Computed values

ZnF2 (110), ligand transfer F* + AlCl(CH3)2 → Cl* + AlF(CH3)2, which hands Cl to a top Zn atom (originally bonded to 5 F), lateral cell area of 1.65 nm² by RPBE//r²SCAN+rVV10 (remark: not checked against measurements) → adsorption energy of the reactant in the initial state, negative when bound -0.29 eV, ΔE from separated reactants to adsorbed products, prior to desorption 0.07 eV, reaction energy with the surface in its lowest-energy configuration found, separated reactants to separated products -0.29 eV
elementary step Al(CH3CH(CH2)CH3)F* → CH3CH(CH2)CH3* + AlF* on Al3Ta(110) (Al termination) by harmonic transition-state theory on rev-vdW-DF2 (remark: this method missed its lab check on barriers; the saddle has no imaginary mode on a rigid slab) → log10(k_f/s⁻¹) at 200 °C 4.2, log10(k_f/s⁻¹) at 300 °C 5.8, log10(k_f/s⁻¹) at 400 °C 6.9, log10 of the reverse reaction rate per site in s⁻¹ at unit coverages and 300 °C 11.8